HSE gives an Ag atom occupying an Al lattice site in aluminum nitride (charge 0, spin 1, about C1 symmetry, nucleus: Al with 4 N at 1.88 to 1.90 Å, 4.6 Å from the atom with the most spin) an aluminum-27 nuclear quadrupole coupling eQV_zz/h of 3.43 MHz, an asymmetry parameter η of 0.03, a Voronoi spin population of the atom of 0.000 electrons, a s-projected spin magnetization within the atom's PAW sphere of -0.002 electrons, a net p-electron spin within the atom's projector augmented-wave sphere of -0.003 electrons and a d-orbital spin population in the atom's PAW sphere of 0.002 electrons.